formula	system	method	average interatomic distance in the bonds that stretch [Å]	bond-projected interatomic force constant in Cartesian coordinates [eV/Å²]
hydroxylated (101) face of α-cristobalite SiO2 with 4.9 OH nm⁻² present as single silanols	band of the antisymmetric Si-C stretch of CH3 bonded to Si (mixed with the rock of CH3 bonded to Si; 2 modes per cell) at the reacting site before the step O-SiMe3* + AlCl3 → O-AlCl2* + SiMe3Cl (earlier: SiMe3(NMe2) binds at O-H and loses NMe2 as HNMe2), lateral cell size 1.6 nm²	r2SCAN+rVV10	1.860	15.3